HSE06 ΔSCF on r2SCAN+rVV10 geometries gives a surface N atom (bonded to 2 H, and to C of the adsorbate; 0.9 Å above the adsorbate-free surface's top heavy atom) beside reacted CO2 (turned into CH2NO2 (with NH2 from the slab, on Si)) on amorphous Si3N4 with 4.3 NH2 and 4.3 NH per nm² (coverage 0.86 per nm²) (remark: its lab check passed, but had no case like this; one small patch, and a learned potential made the glass; the surface is metastable, as it has a lower form; other products may be lower) a N 1s BE (vs. E_vac of the adsorbate-free surface, one-point calibration to experiment) of 405.00 eV and a XPS chemical shift of N 1s from the substrate component of 3.93 eV.
HSE06 ΔSCF on r2SCAN+rVV10 geometries predicts that an N atom (in C6H17HfN2Se; bonded to 2 C and Hf; one of 2 alike) of the adsorbed product of the step O-Hf(NEtMe)3* + H2Se → O-Hf(NEtMe)2(SeH)* + HNEtMe (earlier: Hf(NEtMe)4 binds at O-H and loses NEtMe as HNEtMe) on (101) face of alpha-cristobalite SiO₂ carrying 4.9 hydroxyls per square nanometre as single silanols (coverage 0.61 per nm²) (remark: its lab check passed, but had no case like this; the product may have lower forms) has a N 1s BE (vs. E_vac of the adsorbate-free surface, one-point calibration to experiment) of 402.80 eV.